Calculated properties

With r2SCAN on r2SCAN+rVV10 geometries, we obtain for a surface O atom (bonded to H and Si, and to Al of the adsorbate; 0.5 Å below the adsorbate-free surface's top heavy atom) beside the adsorbed product of the step O-H* + O-AlMeCl* → (O)2AlCl* + CH4 (earlier: AlMe2Cl monomer binds at O-H and loses Me as CH4) on a-SiO2 functionalized with OH at 4.1 groups/nm² (adsorption density 0.69 nm⁻²) (remark: one small patch, and a learned potential made the glass; the surface is metastable, as it has a lower form; the product may have lower forms) a Bader effective charge of oxygen in the ground state of -1.50 e and a Bader charge of O with the core hole (hole charge included) of -0.92 e.

Calculations on the reaction PtOBr2(g) + e⁻ → PtOBr⁺(g) + Br(g) + 2e⁻ with r2SCAN-D4//ωB97X-D3(BJ) (remark: not checked against measurements; a ground state's spin is unsure) yield a thermochemical reaction threshold ΔE(0 K) of 12.08 eV.

With PBEsol, we obtain for ZnO (wurtzite), Mg content 33.3% of cation sites ((0001) layer biaxially strained by -2%, one Zn32Mg16O48 quasirandom cell, no configurational averaging) (remark: not checked against measurements) an a-axis length of 3.180 Å and a lattice parameter c of 5.284 Å.

With optB88-vdW//rev-vdW-DF2, we obtain for SiH3OH* → SiH2OH* + H* on Mo(321) (remark: not checked against measurements) a reaction energy with each species adsorbed separately of -0.95 eV.

With r2SCAN on r2SCAN+rVV10 geometries, we obtain for a C atom (bonded to H, 2 C and Ir, and to Ir of the surface) of intact adsorbed (1,3-cyclohexadiene)(methylcyclopentadienyl)iridium on O-covered Ir(111) (0.25 ML, fcc sites, 2×2) (adsorption density 0.98 nm⁻²) a Bader effective charge of carbon in the ground state of -0.17 e, a Bader charge of C with the core hole (hole charge included) of -1.02 e and a Bader electron gain ΔN of the adsorbate in response to core ionization (overestimates the transferred charge) of 0.62.

With HSE06, we obtain for N on O's site in HfZrO4 (Pc) (polar orthorhombic phase, Hf and Zr in alternate (001) planes, charge 0, spin 1/2, on the O site with 2 Hf and 1 Zr at a mean 2.11 Å, about C1 symmetry, nucleus: Zr with 6 O at 2.04 to 2.29 Å and 1 N at 2.20 Å, 2.2 Å from the atom with the most spin) (remark: this charge is never the stable one; the isotropic part is numerically unsure by about 3 MHz; the isotropic part lacks core polarization) a ⁹¹Zr principal hyperfine coupling constant of smallest magnitude of 9.46 MHz, a ⁹¹Zr hyperfine interaction tensor eigenvalue of second-largest magnitude of 11.1 MHz and a ⁹¹Zr hyperfine interaction tensor eigenvalue of greatest magnitude of 11.7 MHz.

Calculations on a free-standing ZrO2 slab (parent phase: polar orthorhombic Pca21, orientation: (100), cation layers: 6) (bare 1×2 slab, polar axis along c) with r2SCAN+rVV10 (remark: not checked against measurements; the k-mesh can miss a band edge) yield an electron affinity E_vac − E_C (bulk E_C, avg. of both faces) of 3.40 eV.

With PBEsol on HSE06 geometries, we obtain for the point defect Cu_Si in zinc blende SiGe (an ordered alloy, charge 0, spin 1/2, about Cs symmetry, nucleus: Si with 4 Ge at 2.40 to 2.41 Å, 5.99 Å from the atom with the most spin) (remark: not the lowest state that a search found; not HSE06's ground state; probably depends on the cell's size; a mean over unlike nuclei or directions; sensitive to the k-mesh; rough, as it's sensitive to the k-mesh; the isotropic part lacks core polarization) a ²⁹Si isotropic hyperfine coupling constant of -18.6 MHz and an anisotropic ²⁹Si hyperfine constant b (A∥ = a + 2b) of -4.67 MHz.

Calculations on the gas-phase dissociation ZnH(NMe2) → ZnH + NMe2 with CCSD(T)//ωB97X-D3(BJ) (remark: not checked against measurements) yield a ΔE_diss(0 K) of 3.21 eV.

With LAK ΔSCF on r2SCAN geometries, we obtain for a Ga atom (with a share of the trapped electrons; neighbours O at 1.88, 1.92 and 1.96 Å; nearest metal In at 2.78 Å; 1.61 Å from the defect) at an O vacancy (charge 0; the missing O was bonded to 2 In and 1 Ga; nearest metals Ga at 1.6 Å, In at 2.0 Å, In at 2.6 Å, In at 2.9 Å and In at 3.7 Å) in amorphous In-Ga mixed oxide with a molar In-to-Ga ratio of 3:1 (remark: not checked against measurements; a learned potential made the glass) a Ga 2p core-level shift (CLS) from the mean Ga binding energy in the pristine film of -0.54 eV.

Calculations on Al_Ti in the TiN(001)–m-HfO2(010)–TiN(001) capacitor stack with 3.7 surplus O per nm² (interface 1, electrode-side interfacial plane, coordination 5 N + 1 O, 9.4×10^13 cm^-2) with r2SCAN (remark: one site in one model; only its sign was checked against measurements) yield a ΔΦ_e, positive for increasing effective work function of 0.00 eV.

With HSE06, we obtain for the point defect Au_Ga in indium gallium zinc oxide (InGaZnO4) (P2/m, No. 10) (no cation disorder, lowest-energy defect geometry at each charge) (remark: the supercell may bias an open shell's anisotropy; not checked against measurements) a lowest of the three principal elastic dipole components, charge +1, Fermi level pinned to the VBM (positive = lattice dilation) of 6.0 eV, a middle of the three eigenvalues of the elastic dipole P, charge state q = +1, Fermi level pinned at the VBM, P > 0 for expansion of 11.0 eV and a P_1 in the +1 charge state for E_F = E_v (elastic dipole principal values ordered P_1 ≥ P_2 ≥ P_3, positive for dilatation of the crystal) of 13.3 eV.

With ωB97X-D3(BJ), we obtain for gaseous GaMe(PH3)⁺ (doublet, cation of: methyl(phosphine)gallium) a Ga partial atomic charge (Hirshfeld) of 0.54 e, a net Hirshfeld charge on the Me ligand of 0.01 e, a Hirshfeld partial charge on the phosphine ligand of 0.45 e, a Hirshfeld spin population on the Ga atom of 0.66, a sum of Hirshfeld atomic spin populations over the methyl ligand of 0.21 and a Hirshfeld spin population summed over the atoms of the phosphine ligand of 0.13.

With r2SCAN+rVV10, we obtain for the band of the N-H stretch of weakly hydrogen-bonded NH2 bonded to Si (one mode per cell) at the reacting site after the step N-HfCl3* + NH3 → N-HfCl2(NH2)* + HCl (earlier: HfCl4 binds at N-H and loses Cl as HCl) on β-Si3N4(0001) with 6.0 NH2/nm² and 6.0 NH/nm² (in-plane cell area of 1.5 nm²) (remark: such values missed their lab check in r2SCAN+rVV10; the product may have lower forms; rough for a hydrogen-bonded group) an anharmonic frequency (Morse estimate) of 3180 1/cm.

Calculations on one Cl2 molecule in hydrogenated amorphous silicon carbide (a-SiC:H, 42 at.% H, Si40C44H60 cell) (energetically preferred site in one glass model, centered 2.67 Å from the nearest atom of the unperturbed network, closest approach Cl–H at 2.07 Å, guest at rest) with r2SCAN+rVV10 (remark: the glass is a bond-switching model; for the intact gas, which may also react with the glass) yield an atoms-in-molecules (AIM) net molecular charge of -0.17 e, a molecular bond length d of 2.050 Å, a Δr_max of the host atoms of 0.19 Å and a glass strain energy of 0.06 eV.

Calculations on a Cl atom (in Cl3Nb; bonded to Nb; Cl-Nb 2.31 Å) of reacted NbCl5 (split into Cl3Nb (on Al and Ru) and 2 × Cl (on Al and Ru)) on clean (110) surface of RuAl (adsorption density 1.00 nm⁻²) with RPBE ΔSCF on r2SCAN+rVV10 geometries (remark: not checked against measurements; other products may be lower) yield a Cl 2p3/2 BE shift (adsorbate-free surface's work function added, ref. average of the inequivalent Nb-bonded Cl atoms in NbCl5 gas) of -2.79 eV.